Ge4SSe2Te [R3m] by PBE0 -> calculated largest eigenvalue gap in the neighborhood of the Fermi level 1.266 eV, calculated gap between the highest occupied and lowest unoccupied levels 1.266 eV